First-principles data

With HISS, we obtain for In2MnTeO8 (space group Cmmm, #65) a calculated energy band gap of 2.81 eV.